First-principles data

HISS run on Rh2Ga2Sn (space group P-3m1) finished: bulk modulus B0 = 163 GPa
r2SCAN run on Fe4Pt3Ni (space group Pmmm) finished: bulk modulus B0 = 210 GPa
PET-OMat-S (machine-learned potential) run on TaSi5Ge6 (space group C222) finished: bulk modulus B0 = 70 GPa
PBEsol run on TiAu3 (space group Pm-3m) finished: bulk modulus B0 = 158 GPa